Simulation summary

H-passivated Ge(100)-2×1 surface (one H per dimer atom) relative to amorphous Al₂O₃ with 7.2 OH groups per nm², initial uptake of SiH2Cl2 with no inhibitor, precursor at 10 Pa by transition-state theory on rev-vdW-DF2//r2SCAN+rVV10 (no better than guessing on published processes) (remark: this method missed its lab check on sticking probabilities; first steps on ideal surfaces, not a film's selectivity; one patch of a glass that a learned potential made; the limits are for a further step that takes 1 s or no time; the slab has a lower form; this approach missed its lab check on selectivity; uptake on Al2O3 may be too high) → lower-limit uptake-rate ratio of hydrogen-passivated germanium to Al₂O₃ at 400 °C (log10 scale) -12.8, lower-limit uptake-rate ratio of hydrogen-passivated germanium to Al₂O₃ at 500 °C (log10 scale) -11.0, lower-limit uptake-rate ratio of hydrogen-passivated germanium to Al₂O₃ at 600 °C (log10 scale) -9.6, upper bound on log10 of the ratio of the uptake rate on H-terminated Ge to that on Al₂O₃ at 400 °C -10.4, upper bound on log10 of the ratio of the uptake rate on H-terminated Ge to that on Al₂O₃ at 500 °C -9.0, upper bound on log10 of the ratio of the uptake rate on H-terminated Ge to that on Al₂O₃ at 600 °C -7.8